Simulation summary

Compound & Symmetry & Case & experimental value & Method & Remark & Result \\
\hline
BaB$_2$HfO$_6$ & R$\bar{3}$c, rhombohedral & - & - & DFT-PBEsol & - & elastic constant C$_{13}$ 70.22 GPa; elastic constant C$_{33}$ 90.67 GPa; elastic constant C$_{44}$ 16.76 GPa; ν$_H$ 0.340; speed of sound (longitudinal, polycrystalline) 5.112 km/s; transverse acoustic velocity v$_T$ in polycrystalline form 2.518 km/s \\
KLiMg$_2$Bi$_2$ & P4mm, tetragonal & - & - & DFT-HSE06 & - & calculated smallest direct gap 0.979 eV \\
VGeW & I4mm, tetragonal & - & - & optB86b-vdW & - & E$_{form}$ -0.03 eV per atom \\
Cs2PbCl6 & P-3m1 & - & - & DFT-PBEsol & - & G$_{VRH}$ 4.65 GPa; aggregate Young's modulus Y (VRH) 12.23 GPa; elastic constant C$_{11}$ 27.13 GPa; elastic constant C$_{12}$ 9.36 GPa; elastic constant C$_{13}$ 4.27 GPa \\
LiTiRhPb & F$\bar{4}$3m, cubic & +0.5% uniaxial strain along [001] & - & PET-OMat-S (machine-learned potential) & - & ΔE vs. the undeformed cell 0.079 meV atom⁻¹; uniaxial stress σ (positive in tension) 0.332 GPa \\
InAlB2P4 & Pmm2 & at 2.5 GPa & - & DFT-HSE06 & - & lowest ω$_{opt}$(Γ) (< 0 if imaginary) 92.99 cm⁻¹ \\
VCu3 & I4/mmm & - & - & DFT-r2SCAN & - & average volume per atom 11.9 Å3/atom \\
wurtzite-derived Zn2SbN3 & Cmc21 & - & - & DFT-r2SCAN & doubtful & static k value 12.5 \\
Mg$_3$ZnSeTe$_3$ & Cm, monoclinic & - & - & DFT-r2SCAN & - & effective mass of electrons 0.19 mₑ \\
MnPt & Pmma & - & MnPt (P4/mmm): ordered moment = 4.3 μB (for Mn, neutron diffraction) & optB88-vdW & - & near-Fermi-level density of states (DOS, window half-width ≈ 0.4 eV) 0.612 states/eV per atom; maximum site-projected spin moment 3.426 Bohr magnetons \\
AlGeP & P3m1, trigonal & - & - & DFT (LDA) & - & hole conductivity effective mass (directional harmonic mean) 0.153 mₑ \\
KRbO2 & Imm2 & - & - & WC & doubtful: it includes the strain energy of another functional's geometry & E$_{form}$ -1.07 eV per atom \\
D019 Fe$_3$Ga & P6$_3$/mmc, hexagonal & +1.6% biaxial strain in the (10-10) plane, other dimensions held & - & DFT-PBEsol & - & average distance from each atom to its closest neighbor 2.476 Å; minimum distance from Fe to its nearest neighbors 2.449 Å; longest center-to-vertex distance in the Fe coordination polyhedron 2.700 Å \\
BaSnF6 (barium hexafluorostannate) & #166 & uniaxial strain ε = -2% along [11-20] & - & DFT-HSE06 & - & calculated band gap E$_g$ 7.62 eV \\
K$_2$Se & Fdd2, orthorhombic & - & - & EV93 & - & mean electronic dielectric constant ε$_∞$ 3.291; directionally averaged long-wavelength refractive index 1.814 \\
TiZrTa$_2$Si$_2$ & I4mm, tetragonal & - & - & DFT-HSE06 & - & near-Fermi-level density of states (DOS, window half-width ≈ 0.2 eV) 0.363 states/eV per atom \\
LiZn$_2$GaO$_4$ & I$\bar{4}$2m, tetragonal & - & - & DFT-HSE06 & - & calculated smallest direct gap 3.559 eV; hole conductivity effective mass (directional harmonic mean) 0.900 mₑ \\
Pb$_3$Sn$_2$S$_4$Se & R3m, rhombohedral & +1.6% biaxial strain in the (0001) plane, other dimensions held & - & DFT-r2SCAN & doubtful & average distance from each atom to its closest neighbor 2.991 Å \\
ScTiGe & P4/nmm & - & - & optB86b-vdW & - & average volume per atom 18.4 Å3/atom \\
Pt$_4$NbV$_3$ & I4/mmm, tetragonal & - & - & DFT (LDA) & - & near-Fermi-level density of states (DOS, window half-width ≈ 0.2 eV) 0.696 states/eV per atom \\
CsRbNa$_2$Se$_2$ & P4mm, tetragonal & - & - & DFT (LDA) & - & elastic constant C$_{33}$ 36.26 GPa; elastic constant C$_{44}$ 7.92 GPa; ν$_H$ 0.313; speed of sound (longitudinal, polycrystalline) 3.198 km/s; transverse acoustic velocity v$_T$ in polycrystalline form 1.667 km/s; Debye characteristic temperature from elastic data 179.2 K \\
Cu$_2$MnSiSe$_4$ & I$\bar{4}$2m, tetragonal & - & - & DFT-PBEsol & - & elastic constant C$_{44}$ 31.18 GPa; maximum site-projected spin moment 4.166 Bohr magnetons; ν$_H$ 0.352; speed of sound (longitudinal, polycrystalline) 4.455 km/s; transverse acoustic velocity v$_T$ in polycrystalline form 2.127 km/s; Debye characteristic temperature from elastic data 258.1 K \\
Fe6CoNi3 & Amm2 & - & - & SOGGA & - & magnetization M 1.75 μ_B/atom \\
V$_2$IrC & R3m, rhombohedral & - & - & PET-OMat-S (machine-learned potential) & - & lowest ω$_{opt}$(Γ) (< 0 if imaginary) 121.2 cm⁻¹ \\